DFT results

Q: What does DFT-HSE06 give for Cu2TaSe4 (P-42m)?
A: The max abs(m) in Se atomic spheres is 0.13 Bohr magnetons and the max abs(m) in Cu atomic spheres is 0.12 Bohr magnetons.